Simulation summary

Within r2SCAN, wolframite indium niobate (+1.5% uniaxial strain along [010], other dimensions held) is found to have a 50th-percentile optical transition energy of 7.364 eV, an energy relative to the unstrained structure of 1.849 meV atom⁻¹ and a uniaxial stress (+ tensile, − compressive) of 3.646 GPa.
Within PBEsol, BaMg3Ge8O20 in Pm, #6 is found to have a 50th-percentile optical transition energy of 9.705 eV.